Computed values

At the binary-encounter-Bethe (BEB) theory on G0W0 levels//ωB97X-D3(BJ) level, gaseous GeCl3(NHMe) (name: trichloro(methylamino)germane) (remark: this method missed its lab check) shows a peak total electron-impact ionisation cross-section of 18.4 Å².
According to binary-encounter-Bethe (BEB) theory on G0W0 levels//ωB97X-D3(BJ), gaseous B(NCO)3 (name: tris(isocyanato)borane) (remark: this method missed its lab check) has a peak total electron-impact ionisation cross-section of 14.8 Å².
According to binary-encounter-Bethe (BEB) theory on Hartree-Fock orbitals with an ωB97M-V threshold, gaseous WHEt5 (name: pentaethylhydridotungsten) (remark: not checked against measurements) has a peak total electron-impact ionisation cross-section of 33.9 Å² and an E(σ_max) for electron-impact ionization of 72 eV.
At the binary-encounter-Bethe (BEB) theory on G0W0 levels//ωB97X-D3(BJ) level, gaseous Ni(OAc) (name: (acetato)nickel) (remark: not checked against measurements) shows a peak total electron-impact ionisation cross-section of 12.8 Å² and an E(σ_max) for electron-impact ionization of 94 eV.
At the binary-encounter-Bethe (BEB) theory on G0W0 levels//ωB97X-D3(BJ) level, gaseous AlH2F (name: fluorodihydridoaluminium) (remark: this method missed its lab check) shows a peak total electron-impact ionisation cross-section of 4.64 Å².
At the binary-encounter-Bethe (BEB) theory on Hartree-Fock orbitals with an ωB97M-V threshold level, gaseous PF2Br (name: bromodifluorophosphine) (remark: this method missed its lab check) shows a peak total electron-impact ionisation cross-section of 8.02 Å².
According to binary-encounter-Bethe (BEB) theory on G0W0 levels//ωB97X-D3(BJ), gaseous CdCl2 (name: cadmium dichloride) (remark: this method missed its lab check) has a peak total electron-impact ionisation cross-section of 11.1 Å².
According to binary-encounter-Bethe (BEB) theory on Hartree-Fock orbitals with an ωB97M-V threshold, gaseous Se(CF3) (name: (trifluoromethyl)selenium) (remark: this method missed its lab check) has a peak total electron-impact ionisation cross-section of 7.49 Å².
At the binary-encounter-Bethe (BEB) theory on Hartree-Fock orbitals with an ωB97M-V threshold level, gaseous InFI (name: fluoroiodoindium) (remark: this method missed its lab check) shows a peak total electron-impact ionisation cross-section of 9.57 Å².
According to binary-encounter-Bethe (BEB) theory on Hartree-Fock orbitals with an ωB97M-V threshold, gaseous Sb(SH)2 (name: bis(sulfanyl)antimony) (remark: this method missed its lab check) has a peak total electron-impact ionisation cross-section of 12.9 Å².
According to binary-encounter-Bethe (BEB) theory on Hartree-Fock orbitals with an ωB97M-V threshold, gaseous SbH2(NCO) (name: dihydrido(isocyanato)antimony) (remark: this method missed its lab check) has a peak total electron-impact ionisation cross-section of 8.85 Å².
At the binary-encounter-Bethe (BEB) theory on G0W0 levels//ωB97X-D3(BJ) level, gaseous TiF4(OH2) (name: aquatetrafluorotitanium) (remark: not checked against measurements) shows a peak total electron-impact ionisation cross-section of 10.3 Å² and an E(σ_max) for electron-impact ionization of 112 eV.
According to binary-encounter-Bethe (BEB) theory on G0W0 levels//ωB97X-D3(BJ), gaseous GaHFCl (name: chlorofluorohydridogallium) (remark: this method missed its lab check) has a peak total electron-impact ionisation cross-section of 7.42 Å².
At the binary-encounter-Bethe (BEB) theory on Hartree-Fock orbitals with an ωB97M-V threshold level, gaseous GaH2(NH2) (name: amidodihydridogallium) (remark: this method missed its lab check) shows a peak total electron-impact ionisation cross-section of 6.40 Å².
According to binary-encounter-Bethe (BEB) theory on Hartree-Fock orbitals with an ωB97M-V threshold, gaseous Mg(OEt) (name: ethoxomagnesium) (remark: this method missed its lab check) has a peak total electron-impact ionisation cross-section of 10.2 Å².
According to binary-encounter-Bethe (BEB) theory on G0W0 levels//ωB97X-D3(BJ), gaseous NI3 (name: nitrogen triiodide) (remark: this method missed its lab check) has a peak total electron-impact ionisation cross-section of 18.4 Å².
At the binary-encounter-Bethe (BEB) theory on G0W0 levels//ωB97X-D3(BJ) level, gaseous WF4(OH) (name: tetrafluoro(hydroxo)tungsten) (remark: not checked against measurements) shows a peak total electron-impact ionisation cross-section of 10.9 Å² and an E(σ_max) for electron-impact ionization of 109 eV.
At the binary-encounter-Bethe (BEB) theory on G0W0 levels//ωB97X-D3(BJ) level, gaseous Rh(C5Me5) (name: (pentamethylcyclopentadienyl)rhodium) (remark: not checked against measurements) shows a peak total electron-impact ionisation cross-section of 37.1 Å² and an E(σ_max) for electron-impact ionization of 69 eV.
According to binary-encounter-Bethe (BEB) theory on G0W0 levels//ωB97X-D3(BJ), gaseous MgMeCl (name: chloro(methyl)magnesium) (remark: this method missed its lab check) has a peak total electron-impact ionisation cross-section of 9.85 Å².
At the binary-encounter-Bethe (BEB) theory on G0W0 levels//ωB97X-D3(BJ) level, gaseous NO2 (name: nitrogen dioxide) (remark: this method missed its lab check) shows a peak total electron-impact ionisation cross-section of 4.36 Å².
At the binary-encounter-Bethe (BEB) theory on G0W0 levels//ωB97X-D3(BJ) level, gaseous WBr6 (name: tungsten hexabromide) (remark: not checked against measurements) shows a peak total electron-impact ionisation cross-section of 31.8 Å² and an E(σ_max) for electron-impact ionization of 60 eV.
According to binary-encounter-Bethe (BEB) theory on G0W0 levels//ωB97X-D3(BJ), gaseous NbF4 (name: niobium tetrafluoride) (remark: not checked against measurements) has a peak total electron-impact ionisation cross-section of 8.84 Å² and an E(σ_max) for electron-impact ionization of 112 eV.
According to binary-encounter-Bethe (BEB) theory on G0W0 levels//ωB97X-D3(BJ), gaseous W(NtBu)(NMe2) (name: (tert-butylimido)(dimethylamido)tungsten) (remark: not checked against measurements; a ground state's spin is unsure) has a peak total electron-impact ionisation cross-section of 29.8 Å² and an E(σ_max) for electron-impact ionization of 70 eV.
At the binary-encounter-Bethe (BEB) theory on G0W0 levels//ωB97X-D3(BJ) level, gaseous AlMe2(NCO) (name: (isocyanato)dimethylaluminium) (remark: this method missed its lab check) shows a peak total electron-impact ionisation cross-section of 13.9 Å².
According to binary-encounter-Bethe (BEB) theory on Hartree-Fock orbitals with an ωB97M-V threshold, gaseous SnCl4(NH3) (name: amminetetrachlorotin) (remark: this method missed its lab check) has a peak total electron-impact ionisation cross-section of 18.3 Å².
According to binary-encounter-Bethe (BEB) theory on Hartree-Fock orbitals with an ωB97M-V threshold, gaseous PH2(OMe) (name: methoxyphosphine) (remark: this method missed its lab check) has a peak total electron-impact ionisation cross-section of 8.14 Å².
According to binary-encounter-Bethe (BEB) theory on Hartree-Fock orbitals with an ωB97M-V threshold, gaseous Si(CH2Ph)Cl3 (name: (benzyl)trichlorosilane) (remark: this method missed its lab check) has a peak total electron-impact ionisation cross-section of 25.8 Å².
According to binary-encounter-Bethe (BEB) theory on G0W0 levels//ωB97X-D3(BJ), gaseous IrBr(CO)2 (name: bromodicarbonyliridium) (remark: not checked against measurements) has a peak total electron-impact ionisation cross-section of 16.0 Å² and an E(σ_max) for electron-impact ionization of 77 eV.
According to binary-encounter-Bethe (BEB) theory on Hartree-Fock orbitals with an ωB97M-V threshold, gaseous AsH2(NiPr2) (name: (diisopropylamino)arsine) (remark: this method missed its lab check) has a peak total electron-impact ionisation cross-section of 22.6 Å².
At the binary-encounter-Bethe (BEB) theory on G0W0 levels//ωB97X-D3(BJ) level, gaseous Ir(C2H4)(CO) (name: carbonyl(ethylene)iridium) (remark: not checked against measurements) shows a peak total electron-impact ionisation cross-section of 16.6 Å² and an E(σ_max) for electron-impact ionization of 72 eV.
At the binary-encounter-Bethe (BEB) theory on G0W0 levels//ωB97X-D3(BJ) level, gaseous SbMe2Ph (name: dimethyl(phenyl)antimony) (remark: this method missed its lab check) shows a peak total electron-impact ionisation cross-section of 25.8 Å².
At the binary-encounter-Bethe (BEB) theory on G0W0 levels//ωB97X-D3(BJ) level, gaseous WF6 (name: tungsten hexafluoride) (remark: not checked against measurements) shows a peak total electron-impact ionisation cross-section of 10.6 Å² and an E(σ_max) for electron-impact ionization of 120 eV.